| crystal | system | method | remark | energy of the highest filled state with respect to the polar Pca2_1 phase's, with the anions as the alignment reference [eV] | lowest unoccupied level relative to that of the polar Pca21 phase, aligned at the anions [eV] |
|---|---|---|---|---|---|
| antipolar Pbca phase of ZrO₂ with Ca and Nb substituted on 6.25% and 12.5% of the cation sites, respectively | fully relaxed, single Zr₂₆Nb₄Ca₂O₆₄ SQS | HSE06 on r2SCAN+rVV10 geometries | not checked against measurements | 0.22 | -0.17 |
| tetragonal (P42/nmc) ZrO2 with Al on 6.25% of the cation sites and H on 3.12% of the anion sites | stress-free, one quasi-random Zr30Al2O62H2 cell | HSE06 on r2SCAN+rVV10 geometries | not checked against measurements | 0.01 | 0.28 |